Crystal	Symmetry	Method	Average Bader volume of Sr [Å^3]	Average Bader volume of Ir [Å^3]	Average Bader volume of In [Å^3]
SrIrIn6	Pmma	DFT (r2SCAN)	21.2	23.7	25.6